Computed values

Within PET-MAD-S 1.6 (machine-learned potential), rocksalt CaPo is found to have a volume per atom of 34.6 Å3/atom.

Within PET-OMat-S (machine-learned potential), ordered PtAl0.75Ga0.25 in No. 229 is found to have a volume per atom of 14.9 Å3/atom.

Within HISS, SrRu2SiP in No. 107 is found to have a volume per atom of 17.7 Å3/atom.

Within r2SCAN, B4NAs3 in No. 38 is found to have a volume per atom of 11.7 Å3/atom.

Within PET-OMAD-S (machine-learned potential), Y2Sc2CSb2 in No. 139 is found to have a volume per atom of 21.9 Å3/atom.

Within r2SCAN+rVV10, Co3Al in No. 225 is found to have a volume per atom of 11.2 Å3/atom.

Within HSE06, Hf2Ge in No. 140 (uniaxial strain ε = +0.5% along [110]) is found to have a volume per atom of 19.4 Å3/atom.

ordered Sc0.75Al0.25N in No. 38 was studied in HISS, where its volume per atom equals 13.7 Å3/atom.

Within LDA, Cs2ScInTe4 in No. 5 is found to have a volume per atom of 39.5 Å3/atom.

Within PET-OMAD-S (machine-learned potential), TiGe in No. 63 is found to have a volume per atom of 17.4 Å3/atom.

Within PET-OMAD-S+D3(BJ) (machine-learned potential), LaSI in No. 166 is found to have a volume per atom of 31.9 Å3/atom.

Ca4Sc6O13 in No. 217 was studied in MACE-MPA-0 (machine-learned potential), where its volume per atom equals 18.4 Å3/atom.